Crystal  Functional  Remark  Work function of the metal surface exposed by separating the interface [eV]  Work per unit area to separate the interface without relaxation [J/m²]
a-ZrO2–crystalline PdRe interface, with 2 interfacial O atoms per nm²  r2SCAN meta-GGA  a learned potential made the glass  5.584  2.654
a-ZrO2–crystalline Hf3Al interface, with 4.5 interfacial O atoms per nm²  r2SCAN meta-GGA  a learned potential made the glass  3.750  3.896